{"compound": "orthorhombic Co3C", "space_group": "#62", "system": "neutral C vacancy, in the carbon-rich limit", "method": "r²SCAN", "defect formation enthalpy ΔHf [eV]": -0.56}
{"compound": "GaxB1−xN (x = 0.75)", "space_group": "#186", "system": "randomly substituted solid solution", "method": "r²SCAN", "energy of mixing [meV per atom]": 187.7, "regular-solution interaction parameter [eV per shared site]": 2.002, "calculated density [g/cc]": 5.80, "volume expansion relative to Vegard's rule [%]": 1.1}
{"compound": "monoclinic Ba8PdO2", "space_group": "#12", "system": "(001)-oriented surface, top layer O, then Ba", "method": "r2SCAN+rVV10", "Δz of surface O (positive away from the slab center) [Å]": -1.67}
{"compound": "triclinic Sn(IO3)4", "space_group": "#2", "system": "F-on-O substitution, 2i site, fractional coordinates 0.27, 0.14, 0.55, in equilibrium with the competing phases the host would decompose into", "method": "r2SCAN+rVV10 with HSE06 band edges", "defect formation energy at mid-gap [eV]": 0.76}